* fluorinated monoclinic HfO$_2$ (($\bar{1}$11) face) with 18.3 F per nm², after substitution of 2 F for O at 4.6 per nm², one impact of a neutral 25 eV Ar atom, 0 K slab, normal-incidence trajectory whose line lies 0.85 Å from F 2.1 Å under the top and 1.61 Å from Hf 2.9 Å under the top: r2SCAN molecular dynamics (remark: not checked against measurements; the total energy wasn't well conserved; one trajectory, not a mean) kinetic energy of the scattered Ar 1.97 eV, fraction of incident energy retained by the reflected Ar 7.9 %